Computed values

molybdenum aluminum silicide Mo₃Al₂Si₄ (No. 5)
functional: r2SCAN
volume: 13.9 Å³ per atom

yttrium selenide Y₂Se₃ (No. 70)
functional: HSE06
complexity factor of the holes in HSE06: 1.7
hole mass in HSE06, in the lightest direction: 0.67 mₑ
hole mass in HSE06, in the heaviest direction: 0.75 mₑ
least vertical distance from the holes' band to the next, near its edge, in HSE06: 0.00 eV
assured complexity factor of the holes in HSE06: 1.7
assured density-of-states mass of the holes in HSE06: 1.01 mₑ

Cu₂MgSiTe₃S (No. 8)
functional: r²SCAN+rVV10
shear modulus: 24 GPa
Young's modulus: 64 GPa

tin oxide Sn₅O₆ (No. 14)
functional: r²SCAN+rVV10
formation energy: -1.43 eV per atom

cubic double perovskite Pb₂MgWO₆
functional: a search for surface states (r²SCAN)
remark: may differ on a face or cut of like energy; the crystal distorts in a learned potential
theoretical reach of empty surface states into the gap: 0.00 eV
theoretical reach of filled surface states into the gap: 0.00 eV
theoretical part of the gap that surface states fill: 0.00 eV

Au9Si2O8(NO3) (P1)
functional: r2SCAN
volume: 16.2 Å³ per atom

scandium indium sulfide ScInS₃ (No. 141)
functional: HSE06
theoretical band gap: 2.44 eV

nickel zinc antimonide NiZnSb (No. 216), interstitial F atom (Fᵢ)
functional: PBEsol
binding energy of one added F atom: 0.82 eV
volume that one added F atom takes up: 6.4 Å³
change of the cell's net moment with one F atom added: 0.00 μB

Mg2Pt (Fd-3m)
functional: r2SCAN
bulk modulus: 87 GPa

hexagonal close-packed Ti, (10-11) face
functional: r2SCAN
remark: on (10−11)
barrier to splitting adsorbed H2O in r2SCAN: 0.14 eV
energy of H2O's fragments side by side in r2SCAN: -3.43 eV
transition-state energy for splitting H2O in r2SCAN: -0.873 eV

NiCu4Al5 (C2/m), (40-1) surface, no spin
functional: r2SCAN
work function: 4.51 eV

SiS (No. 63)
functional: HSE06
net magnetic moment: 0.00 μB per atom